Calculated properties

Task: estimate the r²SCAN result for OsNb4N3H2 (P6_3/mmc) (no spin).
Answer: density 10.01 g/cm³, atomisation energy per atom 6.10 eV per atom and electronic density of states at the Fermi level N(EF) 0.09 per eV per atom

Q: What does r²SCAN+rVV10 give for YVO3 (Pnma)?
A: The density is 5.60 g/cm³, the energy relative to the most stable decomposition products is -55 meV per atom and the atomisation energy per atom is 6.93 eV per atom.

Q: What does r²SCAN give for B2C2N (I41/amd)?
A: The density is 3.24 g/cm³, the energy relative to the most stable decomposition products is 197 meV per atom, the atomisation energy per atom is 6.87 eV per atom and the electronic density of states at the Fermi level N(EF) is 0.08 per eV per atom.

Task: estimate the r²SCAN+rVV10 result for LuPaSe4 (P2/c).
Answer: density 6.82 g/cm³, energy relative to the most stable decomposition products 15 meV per atom and atomisation energy per atom 5.44 eV per atom